Compound; Symmetry; Case; Functional; Result
Co8NiAg; P3m1, No. 156; under biaxial strain of +3% in the (11-20) plane; OFR2; "N(E) within ~0.2 eV of E_F 0.747 states/eV per atom; spin polarization near the Fermi level -61.05 %; maximum site-projected spin moment 1.767 μ_B"
TaS2; R-3m; +1.5% shear strain between [11-20] and [0001]; LDA; "N(E) within ~0.2 eV of E_F 0.534 states/eV per atom; mean Fermi speed 4.988 10⁵ m/s"